DFT results

We ran HSE06-D3(BJ)//r2SCAN+rVV10 on the reaction O-H* + ZrCp(NMe2)3 → O-Zr(NMe2)3* + CpH (first ligand exchange) on monoclinic ZrO2(-111) with a bridging hydroxyl coverage of 4.5 OH/nm² (1.33 nm² surface cell) (remark: r2SCAN+rVV10 missed its lab check on barriers; a higher saddle may lie on the way; the saddle covers only a later part of the step; the saddle covers only part of the step) and found that its reverse barrier (from the adsorbed products) is 0.79 eV. We ran RPBE//r2SCAN+rVV10 on the etch step *OH + *OH → *O + H2O(g) (H2O forming from OH and a neighbouring OH; once the site has reacted with 2 HF) on bare hexagonal La2O3(0001) (1.20 nm² cell) (remark: not checked against measurements; a higher saddle may lie on the way; other bonds change too; the initial surface may have a lower form; the saddle covers only a later part of the step; the saddle covers only part of the step) and found that its reverse barrier (from the adsorbed products) is 0.38 eV. We ran r2SCAN on an O vacancy near the o-HfO2(100)/a-Al2O3 interface (0.7 Å into the amorphous Al2O3 from interface 1, total charge +1, reaction: H in the O vacancy → the vacancy + H on a nearby anion) (remark: one path at one site in one model; an end point may not be fully relaxed; the path dips below its end; the products have a lower arrangement; not checked against measurements) and found that its reverse barrier is 0.04 eV and its reaction energy (final less initial state) is 3.63 eV. When the etch step (*Ge)GeCl3 → *GeCl + GeCl2(g) (GeCl2 leaving; once the site has reacted with 2 HCl) on Ge(100)-(2×1), with one H on each dimer atom (1.28 nm² cell) is calculated with r2SCAN+rVV10 (remark: this method missed its lab check on barriers; may include the relief of strain in an etched pit), the reverse barrier (from the adsorbed products) is 0.30 eV. When the etch step *Ga + *OH + HF(g) + H2O(g) → *Ga-F + H2O(g) + H2O(g) (HF turning OH into H2O, with H2O as the proton's relay) on hydroxylated β-Ga2O3(010) with 5.8 μ1-OH and 5.8 μ-OH per nm² (1.37 nm² surface cell) is calculated with RPBE//r2SCAN+rVV10 (remark: not checked against measurements; a barrierless path may exist; a higher saddle may lie on the way; the saddle covers only a later part of the step; the saddle covers only part of the step), the reverse barrier (from the adsorbed products) is 0.14 eV. We ran HSE06 on a dangling-bond center on nitrogen bonded to two silicon atoms in the interfacial region of SiO2 on Si3N4 (4.9 Å into the amorphous Si3N4 from interface 1, total charge +1, reaction: N-H → bare N + H on a nearby anion) (remark: one path at one site in one model; may include a change elsewhere in the stack; the products have a lower arrangement; not checked against measurements) and found that its reverse barrier is 0.74 eV. When the etch step (*N)SiF3 + HCl(g) + H2O(g) → *NH + H2O(g) + SiClF3(g) (HCl breaking the last Si-N back bond, with H2O as the proton's relay; once the site has reacted with 2 HF; the site also has a dative bond) on β-Si3N4(0001) with 6.0 NH2 and 6.0 NH per nm² (1.50 nm² cell) is calculated with rev-vdW-DF2//r2SCAN+rVV10 (remark: r2SCAN+rVV10 missed its lab check on barriers; a higher saddle may lie on the way; other bonds change too; the by-product is still bonded; the reference surface relaxed to a lower form; the saddle covers only a later part of the step; the saddle covers only part of the step), the reverse barrier (from the adsorbed products) is 0.93 eV. When the ligand transfer F* + BBr3 → Br* + BFBr2, which hands Br to a top Sc atom (originally bonded to 5 F) on ScF3(100) surface at its five-coordinated site (1.62 nm² surface cell) is calculated with HSE06-D3(BJ)//r2SCAN+rVV10 (remark: r2SCAN+rVV10 missed its lab check on barriers; a higher saddle may lie on the way; a lower path may exist; the saddle covers only a later part of the step; the saddle covers only part of the step), the reverse barrier (from the adsorbed products) is 0.96 eV.